Calculated properties

* MgBa2H6 in Fm-3m: hybrid DFT (HSE06) calculated smallest direct gap 3.384 eV
* SnGaKS4 in I-4, +0.75% biaxial strain in the (001) plane: DFT-PBEsol energy relative to the unstrained cell 0.383 meV/atom, mean in-plane stress, positive in tension 0.293 GPa
* ScLuGe2 in Amm2: hybrid DFT (HSE06) calculated band gap 0.0 eV
* Zn4Cd3Se7 in R3m: PET-OMat-S (machine-learned potential) (remark: without LO-TO splitting) highest zone-center phonon 222 cm-1